LaOH (F4̄3m, No. 216); HSE06+BSE (remark: doubtful); binding energy of the first direct exciton: 0.456 eV; lowest dipole-allowed exciton energy: 4.558 eV; refractive index at 589 nm including excitonic effects: 2.273
Ti₂CdI₄ (C2/m, No. 12), under biaxial strain of -0.8% in the (001) plane; PBEsol; volume: 31.5 Å^3/atom
V₃WC₄ (P4/mmm, No. 123); MACE-MPA-0 (machine-learned potential); volume: 9.4 Å^3/atom
Ga₃In₃P₂Sb₄ (Cm, No. 8), under biaxial strain of +3% in the (001) plane; PBEsol; length of lattice vector a: 7.639 Å; b: 13.34 Å; lattice parameter c: 7.396 Å; calculated density: 5.166 g/cm3; ⟨d_NN⟩: 2.572 Å; shortest P–neighbor distance in the first coordination shell: 2.492 Å